DFT results

r2SCAN gives Bi at the Σ7 symmetric tilt GB with (321) boundary plane and [-111] rotation axis in fcc Au (replacing gold 2.0 Å from the grain-boundary plane, one solute atom for every 0.95 nm²) (remark: this method missed its lab check) a segregation energy ΔE_seg from a bulk Au substitutional site (negative if bound) of -0.46 eV.